Calculated properties

oxygen vacancy, low-density amorphous InGaZnO4, 5.53 g/cc, model 5 (168 atoms/cell) by r2SCAN + transition-state theory (remark: a learned potential made the glass; not checked against measurements; corrected for the glass's own relaxation) -> log10 diffusion coefficient (cm²/s) of the defect with charge +2 at T = 100 °C -20.1, log10 diffusion coefficient (cm²/s) of the defect with charge +2 at T = 200 °C -16.2, log10 diffusion coefficient (cm²/s) of the defect with charge +2 at T = 300 °C -13.6, log10 diffusion coefficient (cm²/s) of the defect with charge +2 at T = 400 °C -11.8